[DFT-PBEsol] perovskite NaTaO3, (001) film at +3% biaxial strain, space group Cc (remark: not checked against measurements): lowest Γ-point optical phonon frequency (20-atom cell, no LO-TO splitting) = 45 1/cm, highest Γ-point optical phonon frequency (20-atom cell, without LO-TO splitting) = 919 1/cm
[DFT-PBEsol] anatase-type TiO₂–GeO₂ superlattice with (001) stacking, alternating 2 and 2 cation layers, stress-free, space group P21/m (remark: not checked against measurements): lowest Γ-point optical phonon frequency (24-atom cell, no LO-TO splitting) = 69 1/cm, highest Γ-point optical phonon frequency (24-atom cell, without LO-TO splitting) = 812 1/cm